Calculated properties

Crystal  System  Theory  Remark  Thermochemical threshold energy at 0 K [eV]
gas-phase electron-impact dissociative ionization RuOCl3 + e⁻ → Cl⁺ + RuOCl2 + 2e⁻  -  B2GP-PLYP-D3(BJ)//ωB97X-D3(BJ)  not checked against measurements; a ground state's spin is unsure  15.19
gas-phase dissociative electron attachment e⁻ + Si(NMe2)3(NEtMe) → Si(NMe2)2(NEtMe) + NMe2⁻  -  r²SCAN-D4//ωB97X-D3(BJ)  not checked against measurements  3.43
dissociative electron attachment to gas-phase SnBr4 yielding SnBr3⁻ + Br  -  CCSD(T)//ωB97X-D3(BJ)  not checked against measurements  -1.10
the gas-phase ion-pair formation e⁻ + Si(iBu)F3 → Si(iBu)F2⁺ + F⁻ + e⁻  -  B2GP-PLYP-D3(BJ)//ωB97X-D3(BJ)  not checked against measurements  10.69
electron-impact ion-pair formation from gas-phase MoOBr3 giving MoBr3⁺ and O⁻  -  B2GP-PLYP-D3(BJ)//ωB97X-D3(BJ)  not checked against measurements  13.52
I atom loss on electron ionization of gas-phase InOI (giving the loosely bound complex InO⁺ and 2e⁻)  -  r²SCAN-D4//ωB97X-D3(BJ)  not checked against measurements  11.44
gas-phase dissociative electron attachment e⁻ + nOctSH → CH3CH2CH2CH2CH2CH2CH2CH2S + H⁻  parent molecule: 1-octanethiol  ωB97M-V//ωB97X-D3(BJ)  not checked against measurements  2.90
gas-phase dissociative ionization e⁻ + Ta(NtBu)(NEt2) → Ta(NEt2)⁺ (rearranged) + NtBu + 2 e⁻  -  ωB97M-V//ωB97X-D3(BJ)  not checked against measurements; a ground state's spin is unsure  12.27
gas-phase dissociative ionization e⁻ + HCOOMe → OCH3 + HCO⁺ + 2 e⁻  parent molecule: methyl formate  ωB97M-V//ωB97X-D3(BJ)  -  12.40
gas-phase dissociative ionization e⁻ + MeOH → OCH3⁺ (rearranged) + H + 2 e⁻  parent molecule: methanol  ωB97M-V//ωB97X-D3(BJ)  -  11.52
gas-phase ion-pair formation e⁻ + CoMe(CO) → CoMe⁻ + CO⁺ + e⁻  -  B2GP-PLYP-D3(BJ)//ωB97X-D3(BJ)  not checked against measurements; a ground state's spin is unsure  15.56
gas-phase dissociative ionization e⁻ + NiF(dmap) → NiF⁺ + dmap + 2 e⁻  dmap: 1-dimethylamino-2-propoxo  r²SCAN-D4//ωB97X-D3(BJ)  not checked against measurements  13.83
the gas-phase dissociative electron attachment e⁻ + CHFBrI → CHFI + Br⁻  -  PBE0-D3(BJ)//ωB97X-D3(BJ)  not checked against measurements  -0.56
gas-phase ion-pair formation e⁻ + Sb(OMe)2 → Sb(OMe)⁻ + OCH3⁺ (rearranged) + e⁻  -  PBE0-D3(BJ)//ωB97X-D3(BJ)  not checked against measurements  8.93
gas-phase dissociative ionization e⁻ + RuCpH(CO)2 → RuCpH(CO)⁺ + CO + 2 e⁻  -  PBE0-D3(BJ)//ωB97X-D3(BJ)  not checked against measurements  9.85
the gas-phase ion-pair formation e⁻ + PMe2(iPr) → PMe(iPr)⁺ + CH3⁻ + e⁻  -  r²SCAN-D4//ωB97X-D3(BJ)  not checked against measurements  10.37
the gas-phase dissociative ionization e⁻ + BMeI2 → BMeI + I⁺ + 2 e⁻  -  ωB97M-V//ωB97X-D3(BJ)  not checked against measurements  13.82
gas-phase YCl3⁺ production via e⁻ + YCl3(AsH3) → YCl3⁺ + AsH3 + 2e⁻  -  r²SCAN-D4//ωB97X-D3(BJ)  not checked against measurements  11.03
gas-phase ion-pair formation e⁻ + Ru(allyl)I → Ru(allyl)⁺ + I⁻ + e⁻  -  B2GP-PLYP-D3(BJ)//ωB97X-D3(BJ)  not checked against measurements  6.74
gas-phase electron-impact dissociative ionization C2F5Cl + e⁻ → F⁺ + CF2ClCF2 + 2e⁻  parent molecule: chloropentafluoroethane  ωB97M-V//ωB97X-D3(BJ)  -  22.75
gas-phase ion-pair formation e⁻ + MoO2Cl2(py) → MoOCl2(py)⁺ + O⁻ + e⁻  py: pyridine  B2GP-PLYP-D3(BJ)//ωB97X-D3(BJ)  not checked against measurements  11.37
the gas-phase dissociative ionization e⁻ + GaCl2(NC4H8) → GaCl2⁺ + NC4H8 + 2 e⁻  ligand: pyrrolidino  r²SCAN-D4//ωB97X-D3(BJ)  not checked against measurements  11.09
the gas-phase dissociative ionization e⁻ + Ir(MeCp)(CO)2 → Ir(MeCp)(CO) + CO⁺ + 2 e⁻  -  r²SCAN-D4//ωB97X-D3(BJ)  not checked against measurements; a ground state's spin is unsure  16.92
gas-phase dissociative ionization e⁻ + SnH2Et → SnHEt + H⁺ + 2 e⁻  -  PBE0-D3(BJ)//ωB97X-D3(BJ)  not checked against measurements  15.65
gas-phase dissociative ionization e⁻ + SiH2(OMe) → SiH2 + OCH3⁺ (rearranged) + 2 e⁻  -  ωB97M-V//ωB97X-D3(BJ)  not checked against measurements  10.73
reaction MoClBr4(g) + e⁻ → MoClBr3⁺(g) + Br(g) + 2e⁻  -  CCSD(T)//ωB97X-D3(BJ)  not checked against measurements; some of this molecule's thresholds have a large triples correction  9.73
gas-phase dissociative ionization e⁻ + Ta(NtBu)H2 → Ta(NtBu)H⁺ + H + 2 e⁻  -  CCSD(T)//ωB97X-D3(BJ)  not checked against measurements  9.85
gas-phase dissociative ionization e⁻ + ZnCl(OMe) → ZnCl + OCH3⁺ (rearranged) + 2 e⁻  -  B2GP-PLYP-D3(BJ)//ωB97X-D3(BJ)  not checked against measurements  10.66
gas-phase dissociative ionization e⁻ + CoCp(CO) → CoCp + CO⁺ + 2 e⁻  -  ωB97M-V//ωB97X-D3(BJ)  not checked against measurements  15.96
gas-phase GaCl2⁺ production via e⁻ + GaCl2(AsH3) → GaCl2⁺ + AsH3 + 2e⁻  -  CCSD(T)//ωB97X-D3(BJ)  not checked against measurements  8.45
gas-phase dissociative ionization e⁻ + SiCp → Si + Cp⁺ + 2 e⁻  -  PBE0-D3(BJ)//ωB97X-D3(BJ)  not checked against measurements  11.40
electron-impact ion-pair formation from gas-phase SnCl4 giving SnCl3⁺ and Cl⁻  -  B2GP-PLYP-D3(BJ)//ωB97X-D3(BJ)  not checked against measurements  8.66